DFT results

According to r2SCAN+rVV10, a Ta₅Si₃(101)/TiGa₃(112) stack, lattice match 2 has a work of separation of 3.52 J/m², a shortest distance across of 2.55 Å and a contact potential of -0.234 eV.
At the r2SCAN+rVV10 level, Fm-3m Ag(100) on R-3m NaErS2(10-14), fit 2 (remark: this method failed a lab check: work of separation) shows a work of separation of 0.786 J/m².
At the r2SCAN+rVV10 level, a NbTe₂(101̄)/KH(100) stack (remark: this method failed a lab check: work of separation) shows a work of separation of 0.168 J/m².
At the r2SCAN+rVV10 level, a RbHoS₂(101̄4)/PbS(110) stack shows a work of separation of 0.503 J/m², a shortest distance across of 2.91 Å and an interface dipole of -0.568 eV.
According to r2SCAN+rVV10, a NdTe(100)/ZrN(100) stack has a work of separation of 1.26 J/m², a shortest distance across of 2.69 Å and a contact potential of 0.835 eV.
According to r2SCAN+rVV10, a TaAs(101)/YVO₄(100) stack (remark: this method failed a lab check: work of separation) has a work of separation of 1.35 J/m².
According to r2SCAN+rVV10, R-3m RbTbS2(10-14) on Pm-3m BaSnO3(110) has a work of separation of 0.826 J/m², a shortest distance across of 2.26 Å and an interface dipole of -0.130 eV.
According to r2SCAN+rVV10, a LiTl(100)/cubic TaN(100) stack has a work of separation of 1.16 J/m², a shortest distance across of 2.00 Å and a contact potential of -0.579 eV.
According to r2SCAN+rVV10, an IrO₂(100)/CdZnTe₂(100) [zincblende (110)] stack, lattice match 2 (remark: this method failed a lab check: work of separation) has a work of separation of 1.40 J/m².
According to r2SCAN+rVV10, a RbO(001)/Ge(110) stack, lattice match 3 has a work of separation of 0.460 J/m², a shortest distance across of 3.59 Å and an interface dipole of -3.22 eV.
According to r2SCAN+rVV10, a Nb₃Se₄(101̄0)/TiN(100) stack has a work of separation of 1.42 J/m², a shortest distance across of 2.15 Å and a contact potential of 0.875 eV.
At the r2SCAN+rVV10 level, a cubic PbTiO₃(110)/Sr₂Nb₂O₇(010) stack shows a work of separation of 1.06 J/m², a shortest distance across of 2.42 Å and an interface dipole of 0.282 eV.
At the r2SCAN+rVV10 level, Fm-3m Ni(100) on Fm-3m Ca(100) shows a work of separation of 2.46 J/m², a shortest distance across of 2.59 Å and a contact potential of 2.18 eV.
At the r2SCAN+rVV10 level, a SnSe₂(0001)/ZnO(0001)A stack shows a work of separation of 0.469 J/m², a shortest distance across of 2.82 Å and an interface dipole of 0.131 eV.
According to r2SCAN+rVV10, a V₃B₄(001)/Cu(111) stack, lattice match 2 has a work of separation of 3.65 J/m², a shortest distance across of 2.37 Å and a contact potential of -0.969 eV.
According to r2SCAN+rVV10, a MnAl(201)/TiSb₂(110) stack has a work of separation of 2.40 J/m², a shortest distance across of 2.47 Å and a contact potential of -0.491 eV.